{"compound": "Ga6S7", "space_group": "P21/m", "system": "(001) surface", "method": "r2SCAN+rVV10", "surface energy γ [J/m2]": 0.24}